Simulation summary

Q: What does r²SCAN give for orthorhombic SrMgCuGa2 (space group Imm2, no. 44)?
A: The C44 is 40.4 GPa, the C55 is 34.6 GPa and the C66 is 30.5 GPa.

Q: What does r²SCAN give for orthorhombic Pd3Bi (space group Pmma, no. 51)?
A: The C44 is 28.3 GPa, the C55 is 22.8 GPa and the C66 is 28.5 GPa.

Task: estimate the r2SCAN+rVV10 result for C7H8N4S (space group P21).
Answer: C11 14.4 GPa, C12 13.5 GPa, C13 8.0 GPa, C22 20.8 GPa, C23 7.9 GPa and C33 19.8 GPa

Q: What does r²SCAN give for CaIrZn11 (space group C2/m)?
A: The C11 is 162 GPa, the C12 is 54.1 GPa, the C13 is 63.3 GPa, the C22 is 150 GPa, the C23 is 81.4 GPa and the C33 is 143 GPa.

Task: estimate the r2SCAN+rVV10 result for La3ScS6 (space group R-3).
Answer: C11 103 GPa, C12 49.1 GPa, C13 55.9 GPa, C33 62.8 GPa, C44 19.3 GPa and C14 -2.3 GPa

Q: What does r2SCAN+rVV10 give for tetragonal Y2SbTe (space group P4/mmm, no. 123)?
A: The C11 is 118 GPa, the C12 is 68.8 GPa, the C13 is 16.7 GPa, the C33 is 172 GPa, the C44 is 24.9 GPa and the C66 is 76.5 GPa.

Q: What does r²SCAN give for MnNi2Pd6 (space group C2/m)?
A: The C11 is 253 GPa, the C12 is 148 GPa, the C13 is 106 GPa, the C22 is 217 GPa, the C23 is 131 GPa and the C33 is 269 GPa.

Q: What does r2SCAN+rVV10 give for C12H14N4 (space group P-1)?
A: The C11 is 30.6 GPa, the C12 is 9.1 GPa, the C13 is 27.0 GPa, the C22 is 48.8 GPa, the C23 is 10.4 GPa and the C33 is 37.3 GPa.

Q: What does r2SCAN+U give for Mg2WMoO6 (space group P1)?
A: The C24 is -1.1 GPa, the C25 is 17.0 GPa, the C26 is -10.4 GPa, the C34 is -2.9 GPa, the C35 is 6.1 GPa and the C36 is -4.8 GPa.

Q: What does r2SCAN+rVV10 give for monoclinic Ba4PtN (space group C2/m, no. 12)?
A: The C44 is 13.3 GPa, the C55 is 3.8 GPa, the C66 is 0.6 GPa, the C15 is 1.6 GPa, the C25 is -0.7 GPa and the C35 is -5.5 GPa.

Task: estimate the r²SCAN result for monoclinic PdCu5Zn4 (space group C2/m, no. 12).
Answer: C44 80.5 GPa, C55 27.4 GPa, C66 71.9 GPa, C15 17.7 GPa, C25 5.9 GPa and C35 -22.6 GPa

Q: What does r²SCAN give for triclinic Nb2VMo8 (space group P1, no. 1)?
A: The C45 is -15.9 GPa, the C46 is 24.3 GPa and the C56 is -0.1 GPa.